First-principles data

compound; space group; method; result
RbCeSn2Br8; P-1; HSE06 hybrid DFT; size of the largest magnetic moment inside any cerium atomic sphere 0.99 Bohr magnetons
Ti4CBi2N; P-3m1; r2SCAN meta-GGA; ρλ product along the least favorable axis 26.3 ×10⁻¹⁶ Ω m²
Zr2IrIn; P4/mmm; r2SCAN meta-GGA; "small-sphere absorption in water over the 400–700 nm range 12 μm²/μm³; small-sphere absorption in water over the 700–1350 nm range 4.2 μm²/μm³"
Pd8GaAl2; C2/m; r2SCAN meta-GGA; "ε2 at 3 eV excluding the intraband (Drude) term 9.9; ε2 at 5 eV excluding the intraband (Drude) term 5.5"
La6TcO12; R-3; r2SCAN shifted to the HSE06 gap; "calculated excess of the optical onset over the energy gap 0.08 eV; optical absorption edge at 10 μm⁻¹ (direct transitions only) 3.44 eV; α_dir(589 nm) 0.00 per μm; η_max of an ideal 0.5 μm thick solar cell (direct transitions only) 8.7 %"
LaTiTe3; C2/m; r2SCAN+rVV10; atomic volume 30.0 A^3/atom
C10H10Br2N6O2Zn; P21/m; r2SCAN+rVV10 shifted to the HSE06 gap; "optical absorption edge at 1 μm⁻¹ (direct transitions only) 3.40 eV; calculated excess of the optical onset over the energy gap 0.15 eV; optical absorption edge at 10 μm⁻¹ (direct transitions only) 3.74 eV; α_dir(589 nm) 0.00 per μm; η_max of an ideal 0.5 μm thick solar cell (direct transitions only) 1.7 %"
SrAg2SiSe2S2; C2; r2SCAN shifted to the HSE06 gap; "refractive index n at 589 nm for polarisation normal to (100) 2.51; index of refraction for b-polarized light (589 nm) 2.69; refractive index along the c axis at 589 nm 2.73"
BaNi2As4; Immm; r2SCAN meta-GGA; "spectral width of the hyperbolic regime 0.00 eV; absorptive part ε2 of the interband dielectric function averaged from 800 to 2500 nm 26"
Na2NiCl5; P21/m; r2SCAN+U+rVV10; θCW -156 K
Pd4Ga3Al; R3; r2SCAN meta-GGA; ΔHf -0.72 eV atom⁻¹
KLiInBr3; P21/m; HSE06 hybrid DFT; calculated electronic band gap 3.77 eV
TiNi3Pt4; I4/mmm; r2SCAN meta-GGA; "L* 83; a* coordinate in CIELAB color space 1; CIE 1976 b* coordinate -3; chroma C* 3"
BaPdPtAl2; P4/nmm; r2SCAN meta-GGA; ΔHf -0.85 eV atom⁻¹
Co3Pt2; Fdd2; r2SCAN meta-GGA; platinum site moment 0.41 Bohr magnetons
VAgAu2; P4/mmm; r2SCAN meta-GGA; max. atomic-sphere spin moment ms 2.04 Bohr magnetons
Ca2Rh3P2; C2/m; r2SCAN meta-GGA; "average Bader charge of Ca 1.37 e; average Bader charge of Rh -0.52 e; average Bader charge of P -0.60 e"
La3MgN; Pmmm; r2SCAN+rVV10; "N quadrupolar coupling constant CQ (absolute value) 0.535 MHz; highest-frequency N NQR line 0.516 MHz"
AgIn2Ga5; P21/m; r2SCAN meta-GGA; DOS at the Fermi level 0.40 per eV per atom
RbTlS; Pnma; r2SCAN+rVV10; "average Bader volume of Rb 28.2 Å3; average Bader volume of Tl 36.1 Å3; average Bader volume of S 32.4 Å3"
KPbLaCl6; P42nm; r2SCAN+rVV10; "dNN(La–Cl) 2.80 Å; dNN(Pb–Cl) 2.88 Å; dNN(K–Cl) 3.01 Å"
BaSb2O6; P-31m; r2SCAN meta-GGA; "average Bader charge of Ba 1.72 e; average Bader charge of Sb 3.04 e; average Bader charge of O -1.30 e"
C10H10AgBF4N4S; P21212; r2SCAN+rVV10; "electric field gradient Vzz at S -27.8 ×10²¹ V/m²; ηQ(S) 0.61; S quadrupolar coupling constant CQ (absolute value) 46.6 MHz; highest-frequency S NQR line 24.7 MHz"
BaAl4Se7; Pmn21; r2SCAN+rVV10; "barium 5p occupation number per atom 6.0; VBM-referenced center of mass of the occupied Ba 5p partial DOS -12.89 eV; aluminum 3p occupation number per atom 1.7; selenium 4p occupation number per atom 4.7; VBM-referenced center of mass of the occupied Se 4p partial DOS -2.17 eV"